transition-state theory on ωB97M-V//r²SCAN+rVV10 gives the etch step (*Si)2(*SiH)SiH + NH3(g) → (*Si)(*SiH)SiH(NH2) + *SiH (NH3 breaking the Si-Si back bond) on Si(100) 2×1 with both atoms of every dimer bearing one H (cell area 1.18 nm²) (remark: r2SCAN+rVV10 missed its lab check on barriers; a higher saddle may lie on the way) a log10 of the reaction rate per free site (s⁻¹) from the gas at 1 Torr and 25 °C of -19.4, a log10 of the reaction rate per free site (s⁻¹) from the gas at 1 Torr and 250 °C of -10.1, a log10 of the reaction rate per free site (s⁻¹) from the gas at 1 Torr and 600 °C of -5.0, a lg(k/s⁻¹) at 25 °C, reactant already adsorbed of -14.4, a lg(k/s⁻¹) at 250 °C, reactant already adsorbed of -3.4 and a lg(k/s⁻¹) at 600 °C, reactant already adsorbed of 2.5.
transition-state theory on ωB97M-V//r²SCAN+rVV10 gives the reaction O-SiMe3* + ZrCl4 → O-ZrCl3* + SiMe3Cl (inhibitor's displacement; following O-H* + SiMe3(NMe2) → O-SiMe3* + HNMe2; the grafted Si is bonded to one O of the surface) on SiO₂(101) surface (α-cristobalite) bearing 4.9 OH/nm² as single silanols (surface supercell of 1.63 nm²) (remark: not checked against measurements; a higher saddle may lie on the way) a log10 of the reaction rate per free site in s⁻¹ from the gas at 1 Torr and 300 °C of -6.2, a log10 of the reaction rate per free site in s⁻¹ from the gas at 1 Torr and 400 °C of -5.4, a common logarithm of the rate constant in s⁻¹ for the adsorbed reactant to cross the barrier at 100 °C of -12.6, a common logarithm of the rate constant in s⁻¹ for the adsorbed reactant to cross the barrier at 200 °C of -7.6, a common logarithm of the rate constant in s⁻¹ for the adsorbed reactant to cross the barrier at 300 °C of -4.3 and a common logarithm of the rate constant in s⁻¹ for the adsorbed reactant to cross the barrier at 400 °C of -2.0.
transition-state theory on r²SCAN+rVV10 gives the reaction SiH2Cl2(g) → SiH2Cl* + Cl* (dissociative adsorption) at two neighbouring rebonded atoms at a step's foot (bare Ge and bare Ge) on otherwise H-terminated Si(001)-(2×1) with rebonded SB steps (surface supercell of 4.73 nm²) (remark: this method missed its lab check on barriers) a log10 of the reaction rate per free site in s⁻¹ from the gas at 1 Torr and 400 °C of 2.8, a log10 of the reaction rate per free site in s⁻¹ from the gas at 1 Torr and 600 °C of 2.5, a log10 of the reaction rate per free site in s⁻¹ from the gas at 1 Torr and 800 °C of 2.4, a log10 of the reaction rate per free site in s⁻¹ from the gas at 1 Torr and 1000 °C of 2.3, a common logarithm of the rate constant in s⁻¹ for the adsorbed reactant to cross the barrier at 400 °C of 10.8 and a common logarithm of the rate constant in s⁻¹ for the adsorbed reactant to cross the barrier at 600 °C of 11.0.
transition-state theory on RPBE//r²SCAN+rVV10 predicts that the etch step (*N)2SiF2 + H2(g) → (*N)SiHF2 + *NH (H2 breaking the Si-N back bond; once the site has reacted with 1 HF; the site also has a dative bond to *NH2) on (0001) surface of β-Si₃N₄ with 6.0 NH₂ nm⁻² and 6.0 NH nm⁻² (cell area 1.50 nm²) (remark: r2SCAN+rVV10 missed its lab check on barriers) has a log10 of the reaction rate per free site (s⁻¹) from the gas at 1 Torr and 25 °C of -29.8, a log10 of the reaction rate per free site (s⁻¹) from the gas at 1 Torr and 250 °C of -15.5 and a log10 of the reaction rate per free site (s⁻¹) from the gas at 1 Torr and 600 °C of -8.0.